Compound & Symmetry & Theory & Result \\
\hline
cubic Al₄GeP₃ & P-43m, no. 215 & DFT (r2SCAN) & volume 21.4 A^3/atom \\
monoclinic Hf₄SbN₄Te & P2/m, no. 10 & DFT (r2SCAN) & magnetization M 0.00 Bohr magnetons per atom \\